crystal & space group & theory & remark & m$_e$* [m₀] \\
\hline
Hf$_2$N$_2$S & No. 194 & mTASK & - & 0.42 \\
GeSi$_3$C$_3$Sn & No. 8 & r²SCAN+SOC & doubtful: the gap is so narrow that the bands may be inverted & 0.23 \\